Fe3Al2Sn (space group P-3m1) was studied in HSE12s, where its computed band gap equals 0.00 eV.
Within DFT-HSE06, Cs6GaBAs4 (space group C2) is found to have a computed band gap of 1.88 eV.